First-principles data

| formula | case | functional | remark | quadrupole coupling C_Q of ⁷¹Ga [MHz] |
|---|---|---|---|---|
| amorphous InGaZnO₄ (a-InGaZnO₄) | Ga atom (bonded to 4 O; 3.77 Å from the defect) at an O vacancy holding one H (charge -1; as H on metal; the missing O was bonded to 3 In and 1 Zn; nearest metals Zn at 1.6 Å, In at 1.9 Å, In at 2.4 Å, In at 2.4 Å and Ga at 3.5 Å) | LAK on r²SCAN geometries | such values missed their lab check; a learned potential made the glass; metals trap two of the electrons, and in HSE06 such forms are almost never as stable as charge +1 | 10.1 |